Simulation summary

Ge5As (C2/m) was studied in PBEsol, where its density of states N(E) averaged over approximately E_F ± 0.4 eV equals 0.462 states/eV per atom.
Within MACE-MPA-0 (machine-learned potential), a neutral palladium monovacancy (site 1 of 4) in intermetallic HfPd9Sn2 (P4/mmm) (24-atom simulation cell, with respect to the elemental phases) is found to have a formation energy of 2.4 eV.
Within r²SCAN, a silver atom occupying an indium lattice site in intermetallic Y3Rh3In2 (P63/mcm) (substituted fraction x = 1/8) is found to have a cell parameter a of 8.178 angstrom, a c-axis length of 5.836 angstrom, a doped-site bond distance d_avg, averaged over the 8 nearest neighbours of 2.921 angstrom and a relative variation of the volume per atom of -0.388 %.
Within HSE12s, a scandium atom occupying a zirconium lattice site (8-fold site) in Zr5NiSb3 (zirconium nickel antimonide) (P63/mcm) (substituted fraction x = 1/20) is found to have a density of states N(E) averaged over approximately E_F ± 0.4 eV of 0.512 states/eV per atom.
A neutral titanium-on-thorium antisite defect in ThZrTiO6 (thorium zirconium titanium oxide) (Cm) (36-atom simulation cell, with respect to the elemental phases) was studied in r²SCAN, where its formation energy equals 4.2 eV.
marcasite-type CoSe2 (010) (14.3 Å thick) was studied in r²SCAN, where its E_vac − E_F equals 5.2 eV.
Within HSE12, the (100) surface of WAgCu (I4mm) (10.9 Å film) is found to have a density of states N(E) averaged over approximately E_F ± 0.2 eV of 0.393 states/eV per atom.
A neutral O interstitial in Cu6BiO8 (Fm-3m) (30-atom cell, from the pure elements) was studied in LDA (remark: doubtful: it includes the strain energy of another functional's geometry), where its formation energy equals 0.6 eV.
Within MACE-MPA-0 (machine-learned potential), Zn substituting for Ag (3-fold site) in Ag4TeO4S (P213) (1 in 16) is found to have a substitution energy of -1.0 eV.
Within PBEsol, Cd2SSe (I41/amd) is found to have a calculated E_LUMO − E_HOMO of 0.000 eV.
Within PBEsol, intermetallic Ag2Cu2In (10-11) (R-3m) (7.5 Å thick) (remark: doubtful) is found to have a density of states N(E) averaged over approximately E_F ± 0.2 eV of 0.342 states/eV per atom.
Hf5Se7Te3 (P3m1) was studied in r²SCAN+D3(BJ), where its density of states N(E) averaged over approximately E_F ± 0.4 eV equals 0.201 states/eV per atom.
Within r²SCAN, intermetallic Sc4Au2CuGa (R-3m) is found to have a calculated band gap E_g of 0.0 eV.
Within CHGNet 0.3.0 (machine-learned potential), VHfTaO6 (vanadium hafnium tantalum oxide) (P42nm) is found to have a second-order elastic constant C44 of 50.71 GPa, a Hill-averaged Poisson ratio of 0.360, a longitudinal sound velocity v_l (polycrystalline) of 5.924 km/s, a transverse elastic wave velocity in the polycrystal of 2.769 km/s and a θ_D^el of 406.4 K.
Within HSEsol, the (110) surface plane of K3In2Br5 (potassium indium bromide) (I4/mmm) (13.0 Å thick) is found to have a CBM depth below vacuum of 2.1 eV.
Within PET-OMAD-S (machine-learned potential), intermetallic RhSn (10-10) (P63/mmc) (10.1 Å thick) is found to have a specific surface energy of 1.2 J m⁻².
NiS2 (nickel sulfide) (Pnnm) was studied in HSE06, where its calculated band gap E_g equals 0.0 eV. In the lab, NiS2 (vaesite, Pa-3) shows a band gap of 0.3 eV (300 K, approximate value).
The (001) surface plane of Cu3Nb2O8 (copper niobium oxide) (P-1) (5.8 Å thick) was studied in r²SCAN (remark: not the ground state), where its IP equals 6.6 eV.
Within MACE-MPA-0 (machine-learned potential), MnNi6Cd (P4/mmm) is found to have a cell volume per atom of 12 Å^3/atom.
The (110) surface of Fe5CoPt4 (Pmmm) (6.5 Å film) was studied in vdW-DF2, where its E_vac − E_F equals 5.4 eV.
intermetallic Co8Ga (001) (I4/mmm) (5.2 Å thick) was studied in r²SCAN, where its calculated band gap E_g equals 0.0 eV.
A (110) film of Zr2Al3 (about 9 Å thick ({210} on the underlying cubic axes), with Sn for the outermost Al) was studied in HSE06, where its density of states N(E) averaged over approximately E_F ± 0.2 eV equals 0.549 states/eV per atom.
Within PBEsol, the (001) surface of ZrIr2 (I41/amd) (12.3 Å film) is found to have an E_vac − E_F of 4.6 eV.
Within HSE06, a germanium atom occupying an aluminum lattice site (next to 6 Ca and 3 Mg) in intermetallic CaMgAl (P-62m) (substituted fraction x = 1/9) is found to have a substitution energy of -1.3 eV.
Within HSE06, a neutral iodine monovacancy (site 2 of 2) in Cs2NbClI5 (I4mm) (36-atom simulation cell, with respect to the elemental phases) (remark: doubtful: it includes the strain energy of another functional's geometry) is found to have a formation energy of 1.4 eV.
Within HSE06, a gallium atom occupying a tin lattice site (site 2 of 3) in intermetallic La2Ni3IrSn4 (C222) (substituted fraction x = 1/12) is found to have a substitution energy of 0.1 eV.
Within PBEsol, the (110) surface of Sc2NiIn (P4/mmm) (4.5 Å film) is found to have a density of states N(E) averaged over approximately E_F ± 0.2 eV of 0.802 states/eV per atom.
FeNiGe (P63/mmc) was studied in PET-OMat-S (machine-learned potential) (remark: not the ground state), where its formation enthalpy equals -0.1 eV/atom.
Within BEEF-vdW, an aluminum atom occupying a platinum lattice site (site 3 of 3) in intermetallic La4Pt3Cu (Pmm2) (substituted fraction x = 1/12) is found to have a density of states N(E) averaged over approximately E_F ± 0.4 eV of 0.848 states/eV per atom.
Within HSE06, Be4CdTe5 (beryllium cadmium telluride) (I-4m2) is found to have a formation enthalpy of -0.5 eV/atom.
Within r²SCAN+rVV10, a germanium atom occupying a silicon lattice site in SrRhCoSi2 (strontium rhodium cobalt silicide) (I-4m2) (substituted fraction x = 1/10) is found to have a density of states N(E) averaged over approximately E_F ± 0.4 eV of 0.385 states/eV per atom.
Ba3IrC3N3 (0001) (P63/m) (11.4 Å thick) was studied in N12-SX, where its CBM depth below vacuum equals 1.4 eV.